SCAN run on RaIrNiSe6 (P-6m2) (remark: doubtful: the cell's symmetry or starting geometry may have kept it from a lower structure) finished: N(E) within ~0.2 eV of E_F = 0.430 states/eV per atom
HSE06 hybrid DFT run on IrGa (#14) finished: N(E) within ~0.2 eV of E_F = 0.360 states/eV per atom
SG4 run on Ni3Si4 (#12), (010)-plane biaxial strain: -1.2% (remark: doubtful: the k-mesh, or the interpolation on it, may be too coarse) finished: N(E) within ~0.2 eV of E_F = 0.331 states/eV per atom
DFT-LDA run on Hf2CAs (#194) finished: N(E) within ~0.2 eV of E_F = 0.510 states/eV per atom
DFT-LDA run on Li2CaAg2As2 (#166) finished: N(E) within ~0.2 eV of E_F = 0.116 states/eV per atom
r²SCAN+D4 run on In2AlAs2Sb (P-3m1), -1.5% biaxial strain in the (0001) plane finished: N(E) within ~0.2 eV of E_F = 0.390 states/eV per atom, strain energy E_s = 3.741 meV/atom, mean in-plane normal stress in the tension-positive convention = -1.800 GPa
LDA+SOC run on YRuPO (#129), (001)-plane biaxial strain: +1% finished: N(E) within ~0.2 eV of E_F = 0.307 states/eV per atom
DFT (PBEsol) run on Nb4Au (#69), -1.2% [001] uniaxial strain finished: N(E) within ~0.2 eV of E_F = 0.901 states/eV per atom, strain energy E_s = 1.410 meV/atom, uniaxial stress (tension positive) = -1.888 GPa
r2SCAN meta-GGA run on Hf3Zr3GeSi2 (#189), (11-20)-plane biaxial strain: +1% finished: N(E) within ~0.2 eV of E_F = 0.508 states/eV per atom, strain energy E_s = 3.085 meV/atom, mean in-plane normal stress in the tension-positive convention = 2.366 GPa
HSE06 hybrid DFT run on AgSnBi (#107) finished: N(E) within ~0.2 eV of E_F = 0.336 states/eV per atom
DFT (PBEsol) run on ScAuIn5 (#123), -2% [001] uniaxial strain finished: N(E) within ~0.2 eV of E_F = 0.442 states/eV per atom, strain energy E_s = 1.879 meV/atom, uniaxial stress (tension positive) = -1.326 GPa
HISS run on Ni5PbAs (P4/mmm) finished: N(E) within ~0.2 eV of E_F = 0.373 states/eV per atom